{"compound": "Na4AgCl5(100) surface", "space_group": "Immm, No. 71", "system": "6.0 Å thick layer", "method": "GGA-PBE", "average nearest-neighbor distance [Å]": 2.765, "separation of the film's two opposite outermost atomic planes [Å]": 4.031, "smallest interatomic separation [Å]": 2.676}
{"compound": "Li3Cd", "space_group": "Fm-3m", "system": "(110) surface, 4.7 Å film", "method": "GGA-PBEsol", "average nearest-neighbor distance [Å]": 2.849, "separation of the film's two opposite outermost atomic planes [Å]": 3.248, "smallest interatomic separation [Å]": 2.798}
{"compound": "CoFe(10-10) surface", "space_group": "R-3m, No. 166", "system": "3.6 Å thick layer", "method": "GGA-PBEsol", "average nearest-neighbor distance [Å]": 2.392, "separation of the film's two opposite outermost atomic planes [Å]": 2.259, "smallest interatomic separation [Å]": 2.376}
{"compound": "ordered RuP0.5Sb0.5(010) surface", "space_group": "Pmn21, No. 31", "system": "6.5 Å thick layer", "method": "GGA-PBE", "average nearest-neighbor distance [Å]": 2.446, "separation of the film's two opposite outermost atomic planes [Å]": 5.835, "smallest interatomic separation [Å]": 2.342}